Computed values

## P on Si's site with added H near the interface of nitrided SiO2 on the polar faces of 4H-SiC, 0.7 Å into the 4H-SiC from interface 1, the Si face, (0001), of 4H-SiC against nitrided SiO2
r²SCAN results
remark: one site in one model; the same calculation in HSE06 missed its lab check
ε(+2/0) − E$_{VBM}$, 4H-SiC: 0.55 eV